Computed values

At the GGA-PBE level, rock-salt lithium hydride shows a calculated energy band gap of 2.97 eV.
Experimentally, undoped SrCl2 (Fm-3m) has a band gap of 7.5 eV. At the LDA level, a neutral H interstitial in fluorite-type strontium chloride (supercell size: 24 atoms) shows a calculated largest gap near E$_{F}$ of 2.345 eV and a calculated gap between the highest occupied and lowest unoccupied levels of 2.345 eV.
Experimentally, Li2O (Fm-3m) has a static permittivity of 6 (at 7-15 GHz, before irradiation, microwave cavity perturbation). At the GGA-PBEsol level, α-lithium oxide shows an ε(0) of 7.3.
At the r²SCAN level, a neutral N vacancy (next to 4 Ga) in Ga3AlN2P2 in P3m1 (32-atom cell, from the pure elements) (remark: doubtful: it includes the strain energy of another functional's geometry) shows a formation enthalpy of 2.16 eV.
According to GGA-PBE, the (11-20) surface of Ag3Ge in P-6m2 (4.3 Å film) (remark: doubtful) has a N(E) within ~0.2 eV of E$_{F}$ of 0.299 states/eV per atom.
According to rev-vdW-DF2, the (11$\bar{2}$0) rhombohedral TaHfC$_{2}$ surface in R$\bar{3}$m, No. 166 (film 9.7 angstroms in thickness) has a workfunction of 4.05 eV.
According to GGA-PBE, wurtzite SiGe in P63mc has a unit-cell parameter a of 3.953 Å and a cell length c of 6.527 Å.
Experimentally, PtSi (Pnma) has a work function of 4.97 eV. According to optB88-vdW, the (100) orthorhombic platinum silicide surface in Pnma, No. 62 (film 11.2 angstroms in thickness) has a workfunction of 5.04 eV.
According to r2SCAN+rVV10, WMoVS6 in Cm (remark: doubtful: it includes the strain energy of another functional's geometry) has a ΔE$_{f}$ of -1.03 eV atom⁻¹.
In experiments on Si3N4 (amorphous), the electron affinity is 2.1 eV. At the HSE06@PBE level, the (0001) β-silicon nitride surface (film 5.8 angstroms in thickness) shows an E$_{vac}$ − E$_{CBM}$ of 3.35 eV.
According to GGA-PBE, the (010) monoclinic ordered TiSi$_{0.5}$Ge$_{0.5}$ surface in C2/m, No. 12 (film 5.5 angstroms in thickness) has a workfunction of 4.09 eV.
According to PBE+D3(BJ), a sheet of MoSSe in P63mc (2 layers) (remark: doubtful) has an E$_{vac}$ − E$_{CBM}$ of 3.60 eV.